{"formula": "a-SiO2 (4.1 OH/nm²)", "case": "methoxo(methyl)bis(methylcyclopentadienyl)hafnium adsorbed on a full inhibitor layer of trimethoxy(propyl)silane (bound by Si(nPr)(OMe)3 + H* → SiC5H13O2* + CH4O; 2.8 per nm²), less one molecule per cell,, 1.45 nm² supercell", "xc": "transition-state theory on r2SCAN+rVV10", "remark": "not checked against measurements; one patch of a glass that a learned potential made; the slab has a lower form; with estimated vibrations", "activation energy for molecular desorption from the Arrhenius equation at 250 °C [eV]": 0.76, "log10 of the attempt frequency for molecular desorption in s⁻¹ at 250 °C": 18.8, "decadic logarithm of the molecular desorption rate constant in s⁻¹ at 150 °C": 9.6, "decadic logarithm of the molecular desorption rate constant in s⁻¹ at 250 °C": 11.4, "decadic logarithm of the molecular desorption rate constant in s⁻¹ at 350 °C": 12.6}
{"formula": "Si(100)-2×1:H, with a single H on every dimer atom", "case": "HfCl4 adsorbed on a full inhibitor layer of butylphosphonic acid (bound by BuPO3H2 + H* → PC4H10O3* + H2; 5.1 per nm²), 1.18 nm² supercell", "xc": "transition-state theory on ωB97M-V//r2SCAN+rVV10", "remark": "not checked against measurements; with estimated vibrations", "activation energy for molecular desorption from the Arrhenius equation at 250 °C [eV]": 0.50, "decadic logarithm of the molecular desorption rate constant in s⁻¹ at 150 °C": 10.4, "decadic logarithm of the molecular desorption rate constant in s⁻¹ at 250 °C": 11.6, "decadic logarithm of the molecular desorption rate constant in s⁻¹ at 350 °C": 12.4}